Computed values

[r2SCAN] IrTbP (#109): formation energy = -1.36 eV/atom
[r2SCAN] V3Ni4Pt2 (Immm): formation energy = -0.35 eV/atom
[r2SCAN] Y2SiPoO4 (#57): formation energy = -3.06 eV/atom
[PBEsol] SnAlTaTi5O (#31): formation energy = -0.84 eV/atom